* Al2TlZr [P4/mmm]: DFT-HSE06 (remark: doubtful) average electron speed at the Fermi level 6.695 10⁵ m/s
* CeGa [Cmcm]: DFT-PBEsol average electron speed at the Fermi level 0.674 10⁵ m/s, spin polarization P close to the Fermi level 72.96 %, maximum spin magnetic moment on a single atom 0.591 Bohr magnetons
* Heusler Co2FeGe [Fm-3m], (001)-plane biaxial strain: +2%: DFT-PBEsol average electron speed at the Fermi level 2.105 10⁵ m/s, spin polarization P close to the Fermi level -66.90 %, maximum spin magnetic moment on a single atom 2.759 Bohr magnetons, strain energy 5.465 meV atom⁻¹, average in-plane stress (σxx + σyy)/2 (tensile > 0) 3.969 GPa
* GaHf2C [R3m], under 4 GPa pressure: DFT-PBEsol average electron speed at the Fermi level 5.804 10⁵ m/s
* AuNiAg2 [P4/mmm]: MVS average electron speed at the Fermi level 4.758 10⁵ m/s
* Y2FeAu [P4/mmm], -0.75% biaxial strain in the (001) plane: DFT-r2SCAN average electron speed at the Fermi level 3.835 10⁵ m/s
* L21 Fe2MnSi: DFT (LDA) average electron speed at the Fermi level 1.367 10⁵ m/s, spin polarization P close to the Fermi level 95.35 %, maximum spin magnetic moment on a single atom 2.261 Bohr magnetons
* ZnLa2Si [P4/mmm]: DFT-PBEsol average electron speed at the Fermi level 3.307 10⁵ m/s
* ZrBaN2 [R-3m]: DFT (LDA) average electron speed at the Fermi level 3.012 10⁵ m/s
* ordered InAs0.5P0.5 [P4/mmm], sheared by +0.75% between the [001] and [110] axes: BEEF-vdW (remark: doubtful) average electron speed at the Fermi level 6.064 10⁵ m/s
* Hg2PdTa [P4/mmm], at the lattice parameters of ZrPdHg2: DFT-r2SCAN (remark: doubtful) average electron speed at the Fermi level 3.510 10⁵ m/s
* VPt3 [Pm-3m], +1% biaxial strain in the (001) plane: DFT-r2SCAN (remark: doubtful) average electron speed at the Fermi level 2.922 10⁵ m/s
* TiMoN2 [P-3m1]: WC (remark: doubtful) average electron speed at the Fermi level 3.287 10⁵ m/s
* B11 AgTi, uniaxial strain ε = -0.8% along [110]: DFT-HSE06 (remark: doubtful) average electron speed at the Fermi level 5.392 10⁵ m/s
* BiP [C2/m], under 0.5 GPa pressure: mBEEF (remark: doubtful) average electron speed at the Fermi level 10.75 10⁵ m/s
* BiY [Pm-3m]: DFT-PBEsol (remark: doubtful) average electron speed at the Fermi level 3.429 10⁵ m/s